The (100) surface of BaSe2S (space group P-421m) (10.6 Å film) was studied in HSE03, where its EA equals 3.65 eV.